[r2SCAN] VCoSi [Pnma]: net magnetic moment = 0.00 μB/atom
[r2SCAN+rVV10] Ge₃Mn₇ [I4/mmm, no. 139]: volume = 13.7 Å³/atom
[r2SCAN] CoCr₂Sc [R3m, no. 160]: net magnetic moment = 0.06 μB/atom
[DD-RSH-CAM with spin-orbit coupling] Bi₂O₃ [P4₂, no. 77]: theoretical band gap = 4.55 eV; vs experiment: Bi2O3 (phase not stated): band gap = 2.8 eV (n-type electrode)
[r2SCAN] HLi₃O₅W [Cc, no. 9]: formation energy = -2.16 eV/atom
[r2SCAN] Ba₃MoS₆ [P1, no. 1]: volume = 29.6 Å³/atom
[r2SCAN] BaMg2Te3 [C2/m]: volume = 32.2 Å³/atom
[r2SCAN] Be₄LiP₃ [Cmcm, no. 63]: shear modulus = 48 GPa, Young's modulus = 121 GPa
[r2SCAN+rVV10] Au₂MoS₆Sn [P1, no. 1]: theoretical least direct gap = 0.82 eV
[HSEsol] Li₁₀Se₉Sn₄Te₅Zn [R3, no. 146]: theoretical band gap = 1.02 eV
[r2SCAN] Ti2MoFe6 [P3m1]: net magnetic moment = 1.38 μB/atom
[r2SCAN+U] AsMoO₄ [Pna2₁, no. 33]: theoretical band gap = 1.20 eV
[HSE06] soddyite (U₂SiO₈·2H₂O): theoretical least direct gap = 4.09 eV
[r2SCAN] MnNiSc [Imma, no. 74]: net magnetic moment = 1.00 μB/atom
[r2SCAN+U] InLaNiO₆Ru [C2, no. 5]: largest atomic moment = 1.67 μB, magnetisation = 0.00 T, lead of parallel spins over the best other order = -14 meV per magnetic atom
[r2SCAN+rVV10] Cu2GeSb2S6 [P-42m], (100) surface (remark: may be polar): surface energy = 0.42 J/m2